First-principles data

At the r2SCAN level, a neutral Pd vacancy (V(Pd)) in InZnPd2 in Fm-3m (supercell of 32 atoms) shows an electronic density of states near the Fermi level (within about 0.4 eV) of 0.310 states/eV per atom.